Calculated properties

r2SCAN+SOC gives α-Tl₂Te₂O₅ a valence spin splitting of 0.00 meV, a valence spin splitting coefficient α of 0.00 eV Å, a conduction spin splitting of 0.00 meV and a conduction spin splitting coefficient α of 0.00 eV Å.